DFT results

copper aluminum ditelluride (CuAlTe2) (I-42d, #122), tellurium antisite on the aluminum site (Te(Al)), at the chemical potential limit most favorable to the defect / r2SCAN+rVV10 with HSE06 band edges / formation energy at the VBM for charge state +1 1.04 eV / formation energy at the VBM for charge state 0 1.58 eV / formation energy at the VBM for charge state -1 2.58 eV / formation energy at the VBM for charge state -2 4.06 eV / formation energy at the VBM for charge state -3 5.85 eV
RuGa2 (Fddd, #70), gallium monovacancy (V(Ga)), at the chemical potential limit most favorable to the defect / r2SCAN with HSE06 band edges / formation energy at the VBM for charge state 0 1.01 eV / formation energy at the VBM for charge state -1 1.01 eV / formation energy at the VBM for charge state -2 1.01 eV / formation energy at the VBM for charge state -3 1.02 eV